Calculated properties

At the PBEsol level, In at the Ga position (next to 4 Sb) in Ga$_{2}$AlAsSb$_{2}$ (space group P2$_{1}$) (1 in 8) shows a lattice parameter a of 4.242 angstrom, a b-axis lattice constant of 6.985 angstrom, a c-axis lattice parameter of 11.23 angstrom, a mean dopant–neighbour distance over the 4 closest atoms of 2.758 angstrom and a relative variation of the volume per atom of 1.682 %.
According to PBEsol, CdTiPAs (space group R3m) (under +1% of biaxial strain in the (0001) plane (on the ordered crystal's own axes)) has a lattice parameter a of 4.239 angstrom and a c-axis lattice parameter of 18.69 angstrom.
At the PBE level, Ti$_{4}$CN$_{3}$ (space group P4/mmm) shows a lattice parameter a of 3.017 angstrom, a c-axis lattice parameter of 8.543 angstrom, a density of 5.243 g/cm3, a mean nearest-neighbour distance of 2.121 angstrom and a minimum atomic pair distance r$_{min}$ of 2.114 angstrom.
According to PBE, Mg$_{3}$Cd$_{3}$S$_{5}$Se (space group P3m1) has a lattice parameter a of 4.158 angstrom and a c-axis lattice parameter of 20.19 angstrom.
According to PBEsol, LiMnAs (space group P4/nmm) has a lattice parameter a of 3.679 angstrom and a c-axis lattice parameter of 6.355 angstrom.
According to LDA, N at the O position (next to 3 Cd and 1 Mg) in Mg$_{3}$CdZn$_{2}$O$_{6}$ (space group P3m1) (16.7% N) has a lattice parameter a of 3.251 angstrom, a mean dopant–neighbour distance over the 4 closest atoms of 2.106 angstrom and a relative variation of the volume per atom of 0.342 %.
At the rev-vdW-DF2 level, Ge$_{2}$BiSb$_{3}$Te$_{8}$ (space group Pm) shows a lattice parameter a of 7.462 angstrom, a b-axis lattice constant of 4.297 angstrom and a c-axis lattice parameter of 14.00 angstrom.
At the r2SCAN level, In$_{7}$P$_{2}$As$_{5}$ (space group R3m) shows a lattice parameter a of 4.279 angstrom and a c-axis lattice parameter of 73.36 angstrom.